Calculated properties

Task: estimate the DFT-r2SCAN result for Pd$_4$Sr$_2$Zn$_5$ (Fmmm, #69) (remark: metallic, and in good metals electrons carry most of the heat).
Answer: B/G 2.39, v$_l$ 4.09 km s⁻¹, sound velocity v$_T$ (shear mode) 2.12 km s⁻¹, average elastic wave velocity v$_m$ 2.37 km s⁻¹, θ$_{Debye}$ 262 K and lower limit of lattice thermal conductivity 0.64 W/mK

Task: estimate the DFT-r2SCAN result for Cu$_2$Sn$_4$TiZr (P4mm, #99) (remark: metallic, and in good metals electrons carry most of the heat).
Answer: B/G 2.36, v$_l$ 4.44 km s⁻¹, sound velocity v$_T$ (shear mode) 2.31 km s⁻¹, average elastic wave velocity v$_m$ 2.58 km s⁻¹, θ$_{Debye}$ 286 K and lower limit of lattice thermal conductivity 0.70 W/mK